compound, system, functional, remark, mean bond length ⟨r⟩ of the stretching bonds [angstrom]
OH-terminated amorphous SiO2 (4.1 OH nm⁻²), "band of the Si-O stretch of O bonded to Hf and Si (mixed with the Si-O stretch of OH bonded to Si; motion of the slab's own bonds; one mode per cell) at the reacting site before the step O-H* + O-Hf(C5H5)(NMe2)2* → (O)2Hf(C5H5)(NMe2)* + HNMe2 (earlier: HfCp(NMe2)3 binds at O-H and loses NMe2 as HNMe2), 1.5 nm² cell", rev-vdW-DF2, "one small patch, and a learned potential made the glass", 1.627
"bare Si(100), with buckled dimers (p(2×2))", "band of the Si-Cl stretch of Cl bonded to Si (mixed with the motion of the slab's own bonds; one mode per cell) at the reacting site after the step MoO2Cl2 → MoO2Cl* + Cl*, 1.2 nm² cell", rev-vdW-DF2, the product may have lower forms, 2.091